Calculated properties

| compound | space group | case | theory | formation energy [eV] |
|---|---|---|---|---|
| ScHfMo4 | F-43m | Va(Sc) (q = 0) center, 24-atom cell, from the pure elements | PBEsol | 5.33 |